We ran DFT (LDA) on GaAl2P3 in I-4m2 ((100) in-plane biaxial strain of +1%) and found that its mean atomic volume is 20.4 Å^3/atom. When V2NbMoO8 in Cmmm (uniaxial strain ε = +0.8% along [001]) is calculated with PET-OMat-S (machine-learned potential) (remark: doubtful: it relaxed to a cell whose proportions differ from the given one's by over 8%), the mean atomic volume is 11.4 Å^3/atom. We ran DFT-PBE on Li4TiO4 in Cmcm (uniaxial strain ε = +1% along [001]) and found that its mean atomic volume is 10.2 Å^3/atom. When NaGdSSe in R3m ((0001) in-plane biaxial strain of +1.5%) is calculated with DFT-PBEsol, the mean atomic volume is 24.4 Å^3/atom. We ran DFT-PBE on Pb2TiSnO6 in Amm2 and found that its mean atomic volume is 13.9 Å^3/atom. When Pt3P2Se2 in I2_13 is calculated with MACE-MPA-0 (machine-learned potential), the mean atomic volume is 22.9 Å^3/atom. When GaAl2PAs2 in P3m1 ((0001) in-plane biaxial strain of +2%) is calculated with GFN1-xTB (tight binding), the mean atomic volume is 22.7 Å^3/atom. When Ag2YInSe4 in I-4 is calculated with DFT (LDA), the mean atomic volume is 27.4 Å^3/atom.